Calculated properties

- Sn₃TiS₆Se₂ [C2, monoclinic], -0.8% equibiaxial strain in (100): DFT-r2SCAN unit cell dimension a 12.65 Å, length of lattice vector b 7.335 Å, c-axis lattice parameter 7.332 Å, density 4.429 g/cm³, average distance from each atom to its closest neighbor 2.516 Å, minimum first-shell distance around S 2.384 Å
- Sr₆CTeCl₆ [P4/mmm, tetragonal]: DFT-r2SCAN unit cell dimension a 6.073 Å, c-axis lattice parameter 11.97 Å, density 3.302 g/cm³, average distance from each atom to its closest neighbor 2.893 Å
- Nb3W3Mo2 [Cmm2], +2% uniaxial strain along [100]: DFT-r2SCAN unit cell dimension a 3.263 Å, length of lattice vector b 4.509 Å, c-axis lattice parameter 18.11 Å, density 12.74 g/cm³, average distance from each atom to its closest neighbor 2.757 Å, minimum first-shell distance around Nb 2.783 Å
- ZnFeMnMo [F-43m, cubic]: DFT-PBEsol unit cell dimension a 5.789 Å, density 9.316 g/cm³, average distance from each atom to its closest neighbor 2.507 Å, minimum first-shell distance around Mn 2.507 Å, distance from manganese to the furthest atom in its first coordination sphere 2.507 Å
- Na2Cd2AsP [P-4m2]: DFT-r2SCAN unit cell dimension a 4.568 Å, c-axis lattice parameter 6.455 Å, density 4.644 g/cm³, average distance from each atom to its closest neighbor 2.784 Å
- CdCu₂GeTe₄ [Fmm2, orthorhombic]: DFT-r2SCAN unit cell dimension a 8.742 Å, length of lattice vector b 8.746 Å, c-axis lattice parameter 12.00 Å, density 5.955 g/cm³, average distance from each atom to its closest neighbor 2.614 Å [experiment: CdCu2GeTe4 (stannite, I-42m): density = 6.12 g/cm³ (300 K, X-ray)]
- Ir₃ZrY₂ [P4/mmm, tetragonal]: DFT-r2SCAN unit cell dimension a 3.283 Å, c-axis lattice parameter 10.75 Å, density 12.12 g/cm³, average distance from each atom to its closest neighbor 2.873 Å, minimum first-shell distance around Zr 2.808 Å, distance from zirconium to the furthest atom in its first coordination sphere 2.808 Å
- Au4Ag2Cd3 [C2/m], -0.8% biaxial strain in the (010) plane: DFT-r2SCAN unit cell dimension a 9.506 Å, length of lattice vector b 3.056 Å, c-axis lattice parameter 11.81 Å, density 13.31 g/cm³, average distance from each atom to its closest neighbor 2.823 Å, minimum first-shell distance around Cd 2.755 Å